Simulation summary

PBEsol run on SrY2S3 [P-3m1], (11-20) surface, 4.0 Å film finished: electronic DOS in a window of about ±0.2 eV centered on the Fermi energy = 0.565 states/eV per atom
r²SCAN run on hafnium germanate [Cmmm, No. 65], (0 1 0)-oriented surface, film 9.9 angstroms in thickness finished: γ_surf = 1.52 J/m^2
r2SCAN+D3(BJ) run on SnPt2Se6 [P-31m, No. 162] finished: unit-cell edge length a = 6.467 Å, c = 5.948 Å, density = 7.576 g/cm3, average nearest-neighbour interatomic distance = 2.535 Å, mean bond length at the Pt site for 6-fold coordination = 2.516 Å
LDA run on ordered Sc0.5Al0.5N [R3m, No. 160], S_N (next to 4 Sc), 1-in-16 replacement (remark: doubtful: it includes the strain energy of another functional's geometry) finished: ΔE_sub = 2.36 eV
HSE06 run on Ta2NbW4 [Cm, No. 8], neutral Nb_Ta (14-fold site), 28-site supercell, all Δμ = 0 relative to the elemental phases (remark: doubtful: it includes the strain energy of another functional's geometry) finished: formation energy E_f = 0.03 eV
PBEsol+SOC run on Ru2CoAl3 [I4/mmm, No. 139], Fe_Co, 25% Fe doping (remark: doubtful) finished: electronic DOS in a window of about ±0.4 eV centered on the Fermi energy = 0.655 states/eV per atom
r²SCAN run on Mo4InGeC2 [P-6m2, No. 187], (11-20)-oriented surface, film 6.2 angstroms in thickness finished: electronic DOS in a window of about ±0.2 eV centered on the Fermi energy = 0.646 states/eV per atom
TM run on KInS [Cmcm, No. 63], (0 0 1)-oriented surface, film 12.0 angstroms in thickness (remark: doubtful: it includes the strain energy of another functional's geometry) finished: γ_surf = 0.26 J/m^2
PBEsol+DMFT run on LaNiP [P63/mmc, No. 194] finished: largest long-lived d-shell local moment in the paramagnetic state = 0.046 μ_B, largest instantaneous d-shell moment m_inst = 0.998 μ_B
r2SCAN+D3(BJ) run on MgZnO2 [Cmmm], F substituting for O (site 3 of 4), 1 in 12 finished: ΔE_sub = 1.48 eV
PBEsol run on Ru5Rh3Co4 [P3m1, No. 156], Ni_Co (next to 6 Co, 3 Rh and 3 Ru), 25% Ni doping finished: unit-cell edge length a = 2.651 Å, c = 24.75 Å, mean dopant–neighbour distance over the 12 closest atoms = 2.603 Å, relative change in volume per atom = 0.135 %
optB88-vdW run on Heusler FeCo2Ge [Fm-3m, No. 225], Sn_Co, 1-in-16 replacement finished: electronic DOS in a window of about ±0.4 eV centered on the Fermi energy = 1.150 states/eV per atom, electron spin polarization in an energy window around EF = -65.21 %, cell spin magnetic moment = 41.24 μ_B, largest local magnetic moment (spin contribution) = 2.778 μ_B
PBEsol run on Fe2NiW [P4/mmm, No. 123] finished: electronic DOS in a window of about ±0.4 eV centered on the Fermi energy = 0.857 states/eV per atom, electron spin polarization in an energy window around EF = -24.69 %, largest local magnetic moment (spin contribution) = 0.993 μ_B, magneto-crystalline anisotropy energy per atom (positive values indicate an easy axis) = 0.089 meV per atom, uniaxial magnetocrystalline anisotropy constant Ku (positive for easy axis) = 1.242 MJ/m³, element-resolved orbital moment for the most magnetic element = 0.035 μ_B
PBEsol run on PtAgCu6 [P4/mmm], Pd substituting for Ag, 1 in 4 finished: electronic DOS in a window of about ±0.4 eV centered on the Fermi energy = 0.312 states/eV per atom
PBEsol run on AlSCl, neutral V_Al in a sheet, supercell of 36 atoms finished: largest local magnetic moment (spin contribution) = 0.460 μ_B
LDA run on Sr2CN2F2 [P-3m1, No. 164], (11-20)-oriented surface, film 10.0 angstroms in thickness (remark: doubtful: it includes the strain energy of another functional's geometry) finished: γ_surf = 0.65 J/m^2
r²SCAN run on Pd6AuSb2 [C2/m, No. 12] finished: unit-cell edge length a = 8.789 Å, cell parameter along the b axis = 4.079 Å, c = 8.537 Å, density = 11.97 g/cm3, average nearest-neighbour interatomic distance = 2.728 Å, angle β between the conventional lattice vectors a and c = 102.1 °
r²SCAN run on CsCl-type IrAl, Pb_Ir, 1-in-16 replacement (remark: doubtful) finished: ΔE_sub = 6.17 eV
HSE06+D3 run on Al2Se5 [C2/m, No. 12], atomically thin sheet, 1-layer finished: cleaving energy = 0.19 J/m^2
r²SCAN run on Fe3GaGe2 [P6/mmm, No. 191], neutral B_i, 36-site supercell, all Δμ = 0 relative to the elemental phases finished: formation energy E_f = 2.24 eV
r²SCAN run on Ti2GaN [P63/mmc], Co substituting for Ga, 1 in 8 finished: ΔE_sub = 1.70 eV
HSE06 run on MnAl [P4/mmm], In substituting for Al, 1 in 16 (remark: doubtful: it includes the strain energy of another functional's geometry) finished: ΔE_sub = 0.66 eV
PBE0 run on chalcopyrite zinc silicon arsenide finished: theoretical band-gap energy = 2.45 eV [measured: band gap 1.74 eV (chalcopyrite, 298 K, pseudodirect)]
LDA run on ordered Ba0.75Sr0.25Si2 [P-3m1, No. 164] finished: formation energy from the elements = -0.50 eV atom⁻¹